DFT results

Q: What does r²SCAN+rVV10//rev-vdW-DF2 give for the reaction Al(hfac)(CH3)* → Al(hfac)* + CH3* on Rh(211) (hfac: hexafluoroacetylacetonate) (remark: this method puts whole depositions too far uphill; the slab's lower magnetic state isn't used)?
A: The reaction energy (each species adsorbed separately) is -0.42 eV.

Q: What does r2SCAN give for a Zn atom (bonded to 4 O; 3.80 Å from the defect) at interstitial H (charge -1; as H on metal; nearest metals Zn at 1.6 Å, In at 2.0 Å, Zn at 3.0 Å, Ga at 3.1 Å and Zn at 3.2 Å) in a-InGaZnO (In:Ga:Zn = 5:1:6) (remark: such values missed their lab check; a learned potential made the glass; usually not the lowest form at this charge)?
A: The quadrupole coupling C_Q of ⁶⁷Zn is -12.5 MHz and the field-gradient asymmetry η is 0.56.

Task: estimate the HSE06 on r²SCAN+rVV10 geometries result for monoclinic (P21/c) HfO2 with Ba on 3.12% of the cation sites and compensating vacancies on 1.56% of the O sites (clamped to the polar phase's (001) plane at +3% biaxial strain, in its own lowest orientation, one quasi-random Hf31BaO63 cell) (remark: not checked against measurements).
Answer: highest filled level relative to the polar Pca21 film's (aligned at the anions) -0.03 eV and lowest empty level relative to the polar Pca21 film's (aligned at the anions) 0.34 eV

Task: estimate the r²SCAN+rVV10 result for tetragonal (P42/nmc) HfO2 with Gd on 6.25% of the cation sites and compensating vacancies on 1.56% of the O sites (clamped to the polar phase's (111) plane at -2% biaxial strain, in its own lowest orientation, one quasi-random Hf30Gd2O63 cell) (remark: the tetragonal cell is distorted, and is tetragonal only on average).
Answer: mean Born effective charge of Gd 4.03 e, mean Born effective charge of Hf 5.15 e and mean Born effective charge of O -2.58 e

Task: estimate the PBEsol (partly with r²SCAN force constants) + T-matrix and Boltzmann transport result for the point defect In_Sn in rutile tin dioxide in P42/mnm (charge state -1, free-carrier scattering neglected, defect concentration 1 × 10²⁰ cm⁻³) (remark: the same calculation in r2SCAN missed its lab check on dopants that give free carriers; the defect's scattering is probably a little low).
Answer: mean phonon-defect scattering rate (1.5 THz) 0.12 ns⁻¹, mean phonon-defect scattering rate (2 THz) 0.54 ns⁻¹, mean phonon-defect scattering rate (3 THz) 18 ns⁻¹, mean phonon-defect scattering rate (4 THz) 11 ns⁻¹, mean phonon-defect scattering rate (6 THz) 48 ns⁻¹ and mean phonon-defect scattering rate (8 THz) 24 ns⁻¹

Q: What does optB88-vdW//r²SCAN+rVV10 give for tricarbonyl(trimethylenemethane)ruthenium adsorbed on a full inhibitor layer of butyltrihydroxysilane (bound by Si(nBu)(OH)3 → SiC4H11O3* + ½ H2; 5.6 per nm²), less one molecule per cell, on pristine TiN(100) (A = 1.78 nm² per cell) (remark: not checked against measurements)?
A: The molecular adsorption energy (negative if bound) is -0.85 eV.

Task: estimate the r2SCAN result for an O atom (neighbours Ga at 1.84 Å (which has 4 O), Zn at 1.97 Å (4 O), In at 2.08 Å (3 O); 2.93 Å from the defect) at an O vacancy holding one H (charge -1; as H on metal; the missing O was bonded to 1 In and 3 Zn; nearest metals In at 1.6 Å, In at 1.8 Å, Zn at 2.0 Å, Zn at 3.6 Å and In at 3.9 Å) in amorphous InGaZnO4 (cooled at 270 K/ps) (remark: not checked against measurements; a learned potential made the glass; metals trap two of the electrons, and in HSE06 such forms are almost never as stable as charge +1; includes a lasting rearrangement of the glass; without the cell's charged background, about 0.2 eV higher per unit of positive charge; with the core hole its sign may differ).
Answer: initial-state O 1s binding-energy shift (relative to its element's mean in the defect-free film) 0.56 eV and initial-state O 1s binding-energy shift (relative to the same atom without the defect) 0.84 eV

Q: What does HSE06 at r²SCAN's lattice give for B on Si's site next to F on O's site in HfSiO4 in I41/amd (charge 0, Cs symmetry)?
A: The mean distance from B to 3 O neighbours (for the defect's B) is 1.392 Å and the bond length F-Hf (the shortest at the defect) is 2.078 Å.

Task: estimate the rev-vdW-DF2 result for CH3NC(CH3)NCH2 adsorbed on Al/Ni-terminated NiAl(110) (remark: this method missed its lab check on binding energies).
Answer: harmonic free energy of adsorption at 10 Pa (200 °C) -0.90 eV, harmonic free energy of adsorption at 10 Pa (300 °C) -0.60 eV and harmonic free energy of adsorption at 10 Pa (400 °C) -0.30 eV

Task: estimate the LAK on r²SCAN geometries result for an In atom (bonded to 5 O and 1 H; to 6 O without the defect; 2.20 Å from the defect) at an O vacancy holding one H (charge +1; as H on metal; the missing O was bonded to 2 In and 1 Zn; nearest metals In at 2.0 Å, Zn at 2.1 Å, In at 2.2 Å, In at 3.1 Å and Zn at 3.7 Å) in amorphous oxide of In and Zn in the atomic ratio 1:1 (remark: such values missed their lab check, which had only other elements; a learned potential made the glass).
Answer: quadrupole coupling C_Q of ¹¹⁵In 240 MHz

Q: What does ωB97M-V//ωB97X-D3(BJ) give for the dissociative (e,2e) reaction of gas-phase TiCl3I leading to neutral TiCl3 and the I⁺ ion (remark: not checked against measurements; unsure, as CCSD(T) disagrees; includes a large, rough spin-orbit shift)?
A: The thermochemical threshold energy at 0 K is 12.35 eV.

Task: estimate the PBEsol result for hafnium atoms randomly occupying aluminum lattice sites in HfAl in Cmcm (12% of Al sites, equivalent to 6.2 per 100 total lattice sites).
Answer: density 9.83 g/cm³ and volume change from the perfect crystal with as many sites (uncertain by 0.5 points or more) 2.6 %